Calculated properties

| Crystal | Symmetry | Case | Theory | Volume [Å³/atom] |
|---|---|---|---|---|
| WNi₃P₅ | Pm | - | r²SCAN+rVV10 | 13.2 |
| MnAlO₃ | Pnma | - | r2SCAN meta-GGA | 9.7 |
| Fe₂Rh₃BeAl₄ | P4/mmm | - | r2SCAN meta-GGA | 12.3 |
| CaTi₅Ag | P2₁/m | - | r2SCAN meta-GGA | 20.4 |
| Li₂Sc₃Cr₃O₆(CO₃)₄ | P1̄ | - | r2SCAN meta-GGA | 10.3 |
| Y2PtP2S | Cm | - | r²SCAN+rVV10 | 19.9 |
| Ru₂P₂Se | P3̄m1 | - | r²SCAN+rVV10 | 15.9 |
| V2MoO7 | P21 | - | HSE06+D3 | 10.3 |
| LaSc2N3 | P-3m1 | - | r2SCAN meta-GGA | 13.6 |
| CrCoIrPdPtZn₃ | P4mm | - | r2SCAN meta-GGA | 13.4 |
| TaZn | Pnma | - | r2SCAN meta-GGA | 15.7 |
| Sn2GeAs4 | C2/m | no spin | r²SCAN+rVV10 | 26.6 |